tetragonal Hf3Ru2Pd(101) [P4/mmm] (thickness t = 12.1 Å) was studied in r2SCAN+SOC (remark: doubtful: it includes the strain energy of another functional's geometry), where its surface energy σ equals 2.4 J m-2.
The (001) surface of Rh2Pt5 [C2/m] (12.2 Å film) was studied in PET-OMat-S (machine-learned potential), where its surface energy σ equals 2.1 J m-2.
tetragonal RbGdTe4(100) [P4/nbm] (thickness t = 6.8 Å) was studied in r2SCAN meta-GGA (remark: doubtful: it includes the strain energy of another functional's geometry), where its surface energy σ equals 0.3 J m-2.
tetragonal CdTe(001) [P42/mnm] (thickness t = 11.5 Å) was studied in vdW-DF-cx (remark: doubtful: it includes the strain energy of another functional's geometry), where its surface energy σ equals 0.3 J m-2.
Within PET-OMat-S (machine-learned potential), monoclinic TaMo2Si6(100) [C2/m] (thickness t = 11.8 Å) is found to have a surface energy σ of 2.4 J m-2.
Within PET-OMAD-S (machine-learned potential), cubic LiMgPtSb(110) [F-43m] (thickness t = 9.1 Å) is found to have a surface energy σ of 0.6 J m-2.
tetragonal YSc4(110) [I4/m] (thickness t = 5.2 Å) was studied in TM (remark: doubtful: it includes the strain energy of another functional's geometry), where its surface energy σ equals 1.5 J m-2.
Within vdW-DF, orthorhombic Sr2Sn2Bi(110) [Cmmm] (thickness t = 8.7 Å) (remark: doubtful: it includes the strain energy of another functional's geometry) is found to have a surface energy σ of 0.5 J m-2.
Within r2SCAN meta-GGA, tetragonal SrScSb(100) [P4/nmm] (thickness t = 4.5 Å) is found to have a surface energy σ of 0.8 J m-2.
Within r2SCAN meta-GGA, monoclinic LaAu3Ge(010) [Cm] (thickness t = 9.7 Å) (remark: doubtful: it includes the strain energy of another functional's geometry) is found to have a surface energy σ of 1.0 J m-2.
Within MS-PBEl, orthorhombic Ag2Te3(010) [Immm] (thickness t = 8.7 Å) (remark: doubtful: it includes the strain energy of another functional's geometry) is found to have a surface energy σ of 0.3 J m-2.
Within r2SCAN+SOC, monoclinic WP4(001) [C2/c] (thickness t = 5.4 Å) is found to have a surface energy σ of 1.1 J m-2.
cubic TaNbWRu(110) [F-43m] (thickness t = 9.0 Å) was studied in r2SCAN meta-GGA, where its surface energy σ equals 3.0 J m-2.
Within PET-OMat-S (machine-learned potential), orthorhombic Y3RhPd2In2Sn(010) [Amm2] (thickness t = 19.7 Å) is found to have a surface energy σ of 1.2 J m-2.
hexagonal TiPdIn(10-10) [P63/mmc] (thickness t = 4.0 Å) was studied in DFT (PBEsol), where its surface energy σ equals 1.7 J m-2.
Within DFT-LDA, monoclinic Ba2Bi2O2Te3(010) [C2/m] (thickness t = 6.5 Å) (remark: doubtful: it includes the strain energy of another functional's geometry) is found to have a surface energy σ of 0.8 J m-2.
Within PET-OMAD-S+D3(BJ) (machine-learned potential), the (100) surface of HfO2 [Pmn21] (3.4 Å film) is found to have a surface energy σ of 1.7 J m-2.
hexagonal EuCdSn(10-10) [P63mc] (thickness t = 8.5 Å) was studied in HISS (remark: doubtful: it includes the strain energy of another functional's geometry), where its surface energy σ equals 1.1 J m-2.
Within HSE06 hybrid DFT, the (11-20) surface of BaSrPtGe [R3m] (6.6 Å film) (remark: doubtful: it includes the strain energy of another functional's geometry) is found to have a surface energy σ of 0.6 J m-2.
Within DFT (PBEsol), trigonal Fe2Co3Pd3(11-20) [P3m1] (thickness t = 5.3 Å) is found to have a surface energy σ of 2.2 J m-2.
Within EAM (force field), monoclinic PdAuAg(100) [C2] (thickness t = 4.6 Å) is found to have a surface energy σ of 1.1 J m-2.
Within BEEF-vdW, the (101) surface of Co2TlSe2 [I4/mmm] (7.3 Å film) (remark: doubtful: it includes the strain energy of another functional's geometry) is found to have a surface energy σ of 0.4 J m-2.
Within DFT (PBEsol), trigonal Sc3HfC2S2(11-20) [P3m1] (thickness t = 6.8 Å) is found to have a surface energy σ of 2.0 J m-2.
orthorhombic TaV5W6(001) [Immm] (thickness t = 6.5 Å) was studied in r2SCAN meta-GGA, where its surface energy σ equals 3.3 J m-2.